| compound | space group | system | method | magnetic moment of Pt at the transition state [μ_B] | transition-state relaxation volume [Å³] | shortest Pt-Si interatomic distance at the saddle point [Å] | shortest Pt-Mo interatomic distance at the saddle point [Å] |
|---|---|---|---|---|---|---|---|
| molybdenum silicide MoSi2 | I4/mmm | Pt hopping between interstitial positions | r²SCAN | 0.0 | 32.0 | 2.26 | 2.59 |